a-Si:H (40 at.% H, density 2.170 g/cm³) was studied in r2SCAN+rVV10 (remark: a learned potential made the glass; this method failed its lab check; its conductivities tend to be low), where its Allen–Feldman thermal conductivity κ_AF at T = 600 K equals 0.656 W/mK.